* LuAlCO (space group P3m1), temperature: 300: DFT-r2SCAN proportion of heat-carrying phonon scattering due to four-phonon interactions in an r2SCAN BTE calculation at room temperature 4 %, MFP below which phonons contribute 50% of κ_lat at room temperature (r²SCAN, BTE) 110.7 nm
* lithium hexafluoroarsenate (space group R-3): DFT-r2SCAN proportion of heat-carrying phonon scattering due to four-phonon interactions in an r2SCAN BTE calculation at room temperature 30 %
* CuGaGe2P4 (space group P-42m), temperature: 300: DFT-r2SCAN proportion of heat-carrying phonon scattering due to four-phonon interactions in an r2SCAN BTE calculation at room temperature 10 %, MFP below which phonons contribute 50% of κ_lat at room temperature (r²SCAN, BTE) 395.7 nm, κL(isotopically pure)/κL(natural) − 1 (r2SCAN, 300 K) 10.4 %
* CsCdSb (space group P63/mmc), temperature: 300: DFT-r2SCAN proportion of heat-carrying phonon scattering due to four-phonon interactions in an r2SCAN BTE calculation at room temperature 23 %, MFP below which phonons contribute 50% of κ_lat at room temperature (r²SCAN, BTE) 12.0 nm
* La2GeI2 (space group R-3m), temperature: 300: r2SCAN+D4 proportion of heat-carrying phonon scattering due to four-phonon interactions in an r2SCAN BTE calculation at room temperature 11 %, MFP below which phonons contribute 50% of κ_lat at room temperature (r²SCAN, BTE) 38.2 nm
* YAB (YAB), temperature: 300: DFT-r2SCAN proportion of heat-carrying phonon scattering due to four-phonon interactions in an r2SCAN BTE calculation at room temperature 8 %, MFP below which phonons contribute 50% of κ_lat at room temperature (r²SCAN, BTE) 18.6 nm
* La4O5S (space group P-3m1), temperature: 300: DFT-r2SCAN proportion of heat-carrying phonon scattering due to four-phonon interactions in an r2SCAN BTE calculation at room temperature 17 %, MFP below which phonons contribute 50% of κ_lat at room temperature (r²SCAN, BTE) 12.6 nm
* pyrite-type zinc fluoride, temperature: 300: DFT-r2SCAN proportion of heat-carrying phonon scattering due to four-phonon interactions in an r2SCAN BTE calculation at room temperature 7 %, MFP below which phonons contribute 50% of κ_lat at room temperature (r²SCAN, BTE) 9.6 nm
* potassium mercury arsenide K4HgAs2 (space group R-3m), temperature: 300: r2SCAN+rVV10 proportion of heat-carrying phonon scattering due to four-phonon interactions in an r2SCAN BTE calculation at room temperature 10 %, MFP below which phonons contribute 50% of κ_lat at room temperature (r²SCAN, BTE) 21.3 nm
* cesium rubidium thorium phosphide Cs3Rb2ThP3 (space group C2/m), temperature: 300: r2SCAN+rVV10 proportion of heat-carrying phonon scattering due to four-phonon interactions in an r2SCAN BTE calculation at room temperature 22 %, MFP below which phonons contribute 50% of κ_lat at room temperature (r²SCAN, BTE) 1.9 nm
* sodium strontium zinc antimonide Na2SrZnSb2 (space group Pmc21), temperature: 300: DFT-r2SCAN proportion of heat-carrying phonon scattering due to four-phonon interactions in an r2SCAN BTE calculation at room temperature 18 %, MFP below which phonons contribute 50% of κ_lat at room temperature (r²SCAN, BTE) 6.1 nm
* Li2Be2AsP (space group P4/nmm), temperature: 300: DFT-r2SCAN proportion of heat-carrying phonon scattering due to four-phonon interactions in an r2SCAN BTE calculation at room temperature 10 %, MFP below which phonons contribute 50% of κ_lat at room temperature (r²SCAN, BTE) 14.4 nm